Crystal & Case & Functional & Remark & Result & measured \\
\hline
crystalline HfTaC2 on an a-ZrO2 substrate, with 7 interfacial O atoms per nm² & - & r2SCAN with HSE06 band edges & a learned potential made the glass; doubtful & hole Schottky barrier 4.089 eV & - \\
Ge/In0.125Ga0.875As on Ge(110) & - & HSE06 + SOC & - & ΔE_v (Ge relative to In0.125Ga0.875As) 0.498 eV; calculated E_g(Ge) 0.716 eV; calculated E_g(In0.125Ga0.875As) 1.110 eV & - \\
a-Y0.6Dy0.4O1.29N0.14/GaN heterojunction & - & r2SCAN with hybrid band edges & a learned potential made the glass; this method failed a lab check: barrier for electrons; 4f levels left out & ΔE_c (Y0.6Dy0.4O1.29N0.14 relative to GaN) 1.213 eV & - \\
Ta2O5 (100) covered by AlInN2 (010) [wurtzite (10-10)] & - & r2SCAN+rVV10 with HSE06 band edges & - & ΔE_v (AlInN2 relative to Ta2O5) 1.54 eV; ΔE_c (AlInN2 relative to Ta2O5) -0.63 eV & - \\
a-LaO0.91N0.39/4H-SiC heterojunction & - & DFT (r2SCAN) & a learned potential made the glass & density ρ of the insulating film 5.761 g/cm³; insulator ε_∞ 4.998 & - \\
F-43m SiGe(110) on P4mm BaTiO3(110) & - & r2SCAN+rVV10 with HSE06 band edges & - & ΔE_v (SiGe relative to BaTiO3) 3.24 eV; ΔE_c (SiGe relative to BaTiO3) 0.96 eV & - \\
Ti3Be on an a-ZrO2 substrate & - & DFT (r2SCAN) & a learned potential made the glass & vacuum work function of the separated metal slab 3.703 eV; unrelaxed W_ad 4.428 J/m2 & - \\
HfMo2 (100)/Cu2HgGeS4 (001) & - & r2SCAN+rVV10 & - & shortest nearest-neighbour distance across the interface 2.39 Å; dipole-induced potential shift at the interface -1.36 eV & - \\
bilayer with MoTeS on top of MoS2 & - & r2SCAN+rVV10 with HSE06 band edges & - & ΔE_c (MoTeS relative to MoS2) -0.570 eV & - \\
cubic CuI (110) covered by InP (110) & - & r2SCAN+rVV10 with HSE06 band edges & not checked against measurements & ΔE_v (InP relative to CuI) -0.17 eV; ΔE_c (InP relative to CuI) -1.35 eV & - \\
junction between AlxGa1−xAs (x = 0.4375) and GaAs, (110) orientation, at the in-plane lattice constant of GaAs & - & HSE06 + SOC & - & ΔE_c (GaAs relative to Al0.4375Ga0.5625As) -0.370 eV; ΔE_v (Al0.4375Ga0.5625As relative to GaAs) -0.247 eV; calculated E_g(Al0.4375Ga0.5625As) 1.921 eV; calculated E_g(GaAs) 1.304 eV & - \\
Mo3Si on amorphous HfO2 & - & r2SCAN with HSE06 band edges & a learned potential made the glass; doubtful & hole Schottky barrier 4.008 eV & - \\
Pt on CdS(10-10) & - & r2SCAN with HSE06 band edges & this method failed a lab check: a barrier's change between two contacts on one III–V crystal; this method failed a lab check: a barrier's change between two nitrides or other such compounds on Si or Ge & electron Schottky barrier 0.45 eV; hole Schottky barrier 1.71 eV & Pt on CdS: Schottky barrier for electrons 1.1 eV (300 K) \\
a-Ti0.6Be0.4O1.6/GaN heterojunction & - & r2SCAN with hybrid band edges & a learned potential made the glass; this method failed a lab check: barrier for electrons & ΔE_c (Ti0.6Be0.4O1.6 relative to GaN) 0.802 eV & - \\
bilayer with InSe on top of WSTe & - & HSE06 with r2SCAN's spin-orbit shift & - & calculated E_g(WSTe) 1.649 eV; calculated E_g(InSe) 2.388 eV & - \\
Ag3Sn (100)/YB12 (111) & - & r2SCAN+rVV10 & - & shortest nearest-neighbour distance across the interface 2.51 Å & - \\
LaOBr (001)/bcc W (100) & - & r2SCAN+rVV10 & an idealized interface; this method failed its lab check & inverse interfacial capacitance density in the optical limit -2.9 m²/F; EOT increase with ions held fixed -1.0 Å & - \\
Ti3Ga on Ge(001) & - & DFT (r2SCAN) & - & specific interfacial energy 0.21 J/m2 & - \\
largely disordered La3Lu on an a-ZrO2 substrate, with 4.5 interfacial O atoms per nm² & - & DFT (r2SCAN) & a learned potential made the glass; this method failed its lab check & effective metal work function 3.258 eV & - \\
a-Hf2Y2O7/Ga2AsSb heterojunction & - & r2SCAN with hybrid band edges & a learned potential made the glass; this method failed its lab check & ΔE_c (Hf2Y2O7 relative to Ga2AsSb) 2.508 eV; ΔE_v (Ga2AsSb relative to Hf2Y2O7) 3.271 eV & - \\
P in place of As at the interface of In0.25Ga0.75As on GaAs(001) & 1.56×10¹⁴ per cm² & hybrid DFT (HSE06) & - & E_seg (relative to bulk GaAs) -0.01 eV; E_seg (relative to bulk In0.25Ga0.75As) 0.00 eV; partitioning energy (bulk In0.25Ga0.75As minus bulk GaAs) -0.01 eV; shift of the VBO and CBO (In0.25Ga0.75As − GaAs) 0.00 eV & - \\
Mo (110)/MnP-structured NiGe (011) & - & r2SCAN+rVV10 & this method failed its lab check & work of separation W_sep 3.42 J/m2; adhesion work (no more than twice the surface energy of the metal) 3.42 J/m2; Young's contact angle 89 deg & - \\
Si (001) with a TiSi2 overlayer, with Sn segregated at the interface & - & r2SCAN with HSE06 band edges & this method failed its lab check & electron Schottky barrier 0.43 eV; hole Schottky barrier 0.69 eV & - \\
junction between In0.4375Ga0.5625As0.9375Sb0.0625 and Hg0.0625Cd0.9375S0.8125Se0.0625Te0.125, (110) orientation, at the in-plane lattice constant of InP & - & HSE06 + SOC & this method failed a lab check: barrier for electrons & ΔE_c (Hg0.0625Cd0.9375S0.8125Se0.0625Te0.125 relative to In0.4375Ga0.5625As0.9375Sb0.0625) 0.057 eV & - \\
bilayer with Sb2Te3 on top of MoSi2N4 & - & r2SCAN+rVV10 with HSE06 band edges & this method failed a lab check: barrier for holes & ΔE_v (MoSi2N4 relative to Sb2Te3) -0.877 eV & - \\
I41/amd MoB(001) on P63mc CdSe(10-10) & - & r2SCAN+rVV10 & - & shortest nearest-neighbour distance across the interface 2.13 Å; dipole-induced potential shift at the interface -0.16 eV & - \\
crystalline Ir3Hf on an a-ZrO2 substrate, with 4.5 interfacial O atoms per nm² & - & DFT (r2SCAN) & a learned potential made the glass & vacuum work function of the separated metal slab 5.032 eV; unrelaxed W_ad 4.028 J/m2 & - \\
F-43m InP(100) on F-43m CdS(100), fit 2 & - & hybrid DFT (HSE06) & this method missed its lab check & ΔE_c (InP relative to CdS) -0.07 eV & the interface of CdS with InP: conduction band offset 0.56 eV (in size, p-InP on N-CdS, C-V intercept) \\
junction between β-Al0.75In0.5Ga0.75O3 and β-AlInxGa1−xO3 (x = 0.25), (−201) orientation, at the in-plane lattice constant of β-AlIn0.25Ga0.75O3 & - & a dielectric-dependent hybrid + SOC & - & ΔE_c (β-AlIn0.25Ga0.75O3 relative to β-Al0.75In0.5Ga0.75O3) 0.449 eV; calculated E_g(β-Al0.75In0.5Ga0.75O3) 4.963 eV; calculated E_g(β-AlIn0.25Ga0.75O3) 5.769 eV & - \\
CrN (100) covered by Na2PtO2 (001) & - & r2SCAN+rVV10 with HSE06 band edges & - & ΔE_v (Na2PtO2 relative to CrN) -0.54 eV; ΔE_c (Na2PtO2 relative to CrN) 1.03 eV & - \\
Sc3Ru on an a-SiO2 substrate & - & r2SCAN with HSE06 band edges & a learned potential made the glass; doubtful & hole Schottky barrier 5.863 eV & - \\
ScSi(010)/Si(001) interface with Sb substituted for Si & 0.42×10¹⁴ per cm² & DFT (r2SCAN) & an idealized interface; this method failed its lab check & interface segregation energy E_seg with respect to bulk Si -0.77 eV; E_seg (relative to bulk ScSi) -0.04 eV & - \\